First-principles data

Na3Ag5Se4 (space group P-43m, no. 215) was studied in DFT (PBEsol) (remark: doubtful: it includes the strain energy of another functional's geometry), where its energy relative to the composition-weighted average of Na2Se and Ag2Se in their Fm-3m forms equals -4.755 meV atom⁻¹.